Computed values

| formula | space group | method | volume [Å³ per atom] |
|---|---|---|---|
| Pd3Au2Al | Cmmm | PET-OMAD-S (machine-learned potential) | 15.1 |
| Cr3Ni3C2N2 | Cm, no. 8 | SevenNet-0 (machine-learned potential) | 8.9 |
| CaNi4Ga6 | P-6m2, no. 187 | HISS | 14.5 |
| Ru2IrSi3 | P4/mmm, no. 123 | r2SCAN+SOC | 12.7 |
| Cs4AlGa3H8 | Cm, no. 8 | PBEsol | 21.9 |
| In5SnSb3Te | P1, no. 1 | r2SCAN | 35.8 |
| Mn2FeSn | F-43m, no. 216 | r2SCAN | 14.9 |
| Ba2SrZn3O6 | C2, no. 5 | MACE-MPA-0 (machine-learned potential) | 17.0 |